crystal  symmetry  system  method  remark  result  measured
Ta2IrAl3 intermetallic  P6_3/mmc, no. 194  (10-10) facet, 4.4 Å thick film  PET-OMat-S (machine-learned potential)  -  surface energy 1.82 J/m²  -
LiFeN  Pmn21  (100) surface, 7.1 Å film  PBEsol  -  surface energy 1.87 J/m²  -
Ti6RuAlC4  P-6m2  Sn substituting for Al, 1 in 4  MACE-MPA-0 (machine-learned potential)  -  substitution energy -0.16 eV  -
Nb2MoGa2 intermetallic  P4/mbm, no. 127  (100) facet, 6.7 Å thick film  r²SCAN+SOC  doubtful: it includes the strain energy of another functional's geometry  surface energy 2.60 J/m²  -
Hf5Nb4C6  P1  -  HSE06  doubtful: it includes the strain energy of another functional's geometry  energy of mixing from Hf3C2 and Nb3C2 in the R-3m structure -13.42 meV/atom  -
lanthanum sesquioxide (La2O3)  R-3, no. 148  Sr substitutional on La (site 2 of 3), 1 out of 12  PBEsol  -  calculated widest gap near the Fermi level 3.457 eV; calculated gap between filled and empty levels 0.000 eV  undoped La2O3 (P-3m1): band gap = 5.5 eV
HgZnSSe  Pm  (010) surface, 18.1 Å film  HSE06  -  calculated smallest direct gap 1.635 eV  -
HfTe5  Cmcm  Sn substituting for Hf, 1 in 6  HSE06  doubtful: it includes the strain energy of another functional's geometry  substitution energy 4.06 eV  -
yttrium indium selenide (YInSe2)  R3m, no. 160  (11-20) facet, 4.0 Å thick film  HISS  -  electron affinity 2.91 eV  -
K2NaMnCl6  I4/m  Cs substituting for K, 1 in 6  PBEsol+DMFT  -  largest lasting moment of a d shell in the paramagnet 4.056 μB; largest instantaneous moment of a d shell 4.141 μB  -
Sc10Ge3As3  P-62m  neutral Sc vacancy (next to 3 As, 2 Ge and 10 Sc), 32-atom cell, from the pure elements  vdW-DF2  doubtful: it includes the strain energy of another functional's geometry  defect formation energy 1.50 eV  -
TiMo2Ga2 intermetallic  P4/mbm, no. 127  (100) facet, 6.7 Å thick film  HSE06  -  density of states within about 0.2 eV of the Fermi level 0.537 states/eV per atom  -
Sc2PdCu  P4/mmm  -  BEEF-vdW  -  density of states within about 0.4 eV of the Fermi level 0.830 states/eV per atom  -
Ru4Ni intermetallic  Immm, no. 71  (010) facet, 5.5 Å thick film  PBEsol  -  density of states within about 0.2 eV of the Fermi level 1.647 states/eV per atom  -
Hf2N2Se  P6_3/mmc, no. 194  -  MS-PBEl  -  mean electron mass 0.42 electron masses  -
Sc3ZnS  Cmcm  -  r²SCAN  -  energy of formation -1.04 eV per atom  -
(100)-oriented orthorhombic bismuth iron oxide surface  -  8.3 Å thick film  PBEsol  not the ground state  density of states within about 0.2 eV of the Fermi level 0.505 states/eV per atom; spin polarisation near the Fermi level -61.78 %  -
Mg5ZnGa6 intermetallic  Immm, no. 71  -  GAM  -  density of states within about 0.4 eV of the Fermi level 0.361 states/eV per atom  -
yttrium scandium indium nitride (YScIn2N4)  P2_1/m, no. 11  (010) facet, 8.3 Å thick film  LDA  -  electron affinity 4.25 eV  -
BaPdI4O12  P1, no. 1  neutral O vacancy defect (site 9 of 12), 36-atom cell, chemical potentials of the pure elements  HSE06  -  defect formation energy 1.43 eV  -
potassium cadmium zinc arsenide (KCd2Zn2As3)  R-3m, no. 166  (11-20) facet, 4.2 Å thick film  HSE12  -  ionization potential 4.52 eV  -
Ga7As2Sb5  Cm, no. 8  Ge substitutional on Sb (site 5 of 5), 1 out of 15  WC  doubtful: it includes the strain energy of another functional's geometry  substitution energy 0.39 eV  -
Al3B2As5  Imm2  (100) surface, 3.7 Å film  HSE06  -  calculated band gap 2.16 eV  -
TiAl2  I41/amd  -  PBEsol  -  lattice constant a 3.935 Å; lattice constant c 24.11 Å  a = 3.971, c = 24.313 Å (r-TiAl2, HfGa2 type)
ordered Sn0.4Si0.2Ge0.4  C2/m, no. 12  -  r²SCAN  -  lattice constant a 6.696 Å; lattice constant b 3.840 Å; lattice constant c 8.874 Å; density 6.182 g/cm³; mean distance to the nearest neighbour 2.721 Å; β of the conventional cell 104.8 °  -
PdAg5Sn2 intermetallic  P3m1, no. 156  -  HSE06  -  density of states within about 0.4 eV of the Fermi level 0.289 states/eV per atom  -
lead tin sulfide (Pb2SnS3)  Immm, no. 71  (001) facet, 6.2 Å thick film  LDA  doubtful: it includes the strain energy of another functional's geometry  surface energy 0.66 J/m²  -
lanthanum iron aluminum oxide (LaFe2AlO6)  Imm2, no. 44  (100) facet, 8.4 Å thick film  CHGNet 0.3.0 (machine-learned potential)  -  surface energy 0.80 J/m²  -
(100)-oriented ordered K0.2Na0.8I surface  Immm, no. 71  4.6 Å thick film  HSE12  doubtful: it includes the strain energy of another functional's geometry  surface energy 0.16 J/m²  -
Rb3FeO3  C2/m  Ni substituting for Fe, 1 in 4  HSE06  -  substitution energy 1.97 eV  -
ordered Zr0.75Ti0.25S2  R-3m, no. 166  two-dimensional (2D) nanosheet, 1 ML  HSE06+D3  -  calculated smallest direct gap 1.524 eV  -
hafnium niobium titanium carbide (HfNbTi3C5)  I4mm, no. 107  -  r²SCAN+D3(BJ)-ATM+SOC  -  density of states within about 0.2 eV of the Fermi level 0.209 states/eV per atom  -